We ran r²SCAN+rVV10 on ScLu2Se4 (Cmmm) and found that its width of the clear window above the lowest plasmon is 0.90 eV, its width of the hyperbolic range of photon energy is 0.01 eV, its chroma C* is 13, its lightness L* is 51, its redness a* is 0.00 and its yellowness b* is -13.
We ran DD-r²SCANH with spin-orbit coupling on CuTiLi4P3 (Imm2) and found that its excess of the least direct gap over the band gap by DD-r2SCANH is 0.35 eV.